| Crystal | Case | Theory | N–F–Mg bond angle [°] |
|---|---|---|---|
| hexagonal gallium nitride | Fᵢ-Mg_{Ga} pair, charge 0, Cs symmetry, atom: the defect's F, with 1 N and 1 Mg as neighbours | DFT (r2SCAN) | 148 |